DFT results

Formula  Symmetry  Theory  Remark  net magnetic moment μ [μB per atom]
Mn2MoF7  C2  r2SCAN+U  -  0.0
orthorhombic PbLi2O2  Pmn21, No. 31  r²SCAN  -  0.0
tetragonal CrN  I4/mmm, No. 139  r²SCAN  -  0.4
LaPdSbO6  P312  r2SCAN+rVV10  -  0.0
tetragonal SnCd2Se4  I-4, No. 82  r2SCAN+rVV10  -  0.0
tetragonal VCsO2  I-42d, No. 122  r2SCAN+U+rVV10  -  0.5
tetragonal Bi2O2Se  I4/mmm, No. 139  r²SCAN  -  0.0
rhombohedral TcMnO3  R-3, No. 148  r²SCAN  -  0.4
cubic YCs2IO6  Fm-3m, No. 225  PBE  -  0.0
monoclinic TiCo2O5  Cc, No. 9  r2SCAN+rVV10  -  0.0
rhombohedral ScCuP2Se6  R3, No. 146  rVV10  -  0.0
rhombohedral ordered CdTe0.6Se0.4  R3m, No. 160  r2SCAN+D3  -  0.0
HgCo2O4  Fd-3m  r²SCAN  -  0.0
trigonal Bi2Eu2S5  P-3m1, No. 164  r2SCAN+D3  -  1.6
monoclinic P4S4  P21, No. 4  r2SCAN+D4  -  0.0
LiLa3Mn2O9  P-3c1  r2SCAN+U  -  0.0
triclinic BiAsBr5Cl  P-1, No. 2  PBE+D3  -  0.0
Hf9Os3PtSi  P63/mmc  r²SCAN  -  0.0
cubic NiCu2O4  Fd-3m, No. 227  r²SCAN  -  0.0
rhombohedral NaBH4  R3, No. 146  r²SCAN  -  0.0
Mn2TlSbTe  Cmcm  r²SCAN  -  0.0
orthorhombic Eu3Ge5  Cmcm, No. 63  PBE  -  0.0
trigonal VNb2C2  P3m1, No. 156  r²SCAN  -  0.0
ZrRu3C  Pm-3m  r²SCAN  -  0.0
La3SbO4Cl4  Pmm2  HSE06  -  0.0
rhombohedral HfBa4Sb2Se2S  R3m, No. 160  HSE06  -  0.0
zircon-type VCeO4  -  r2SCAN+U  the magnetic order is undecided  0.0
NaSrLuCl6  P-31c  PBE  -  0.0
Tl2Au2ThTe4  C2/m  r2SCAN+rVV10  -  0.0
BaNiGe  Pnma  PBE  -  0.0
NaCuFe2Se4  P21  r²SCAN  -  0.0
VPSe3  Cmc21  r²SCAN  -  0.0